Calculated properties

compound	symmetry	functional	result
strontium magnesium antimonide (SrMgSb2)	Pnma	r2SCAN+rVV10	shortest Mg–Sb bond length 2.87 Å; smallest antimony–antimony separation d_min 2.95 Å; shortest Sr–Sb bond length 3.39 Å
Y-Al compound Y5Al2	Ibam	r²SCAN	shortest Y–Al bond length 3.11 Å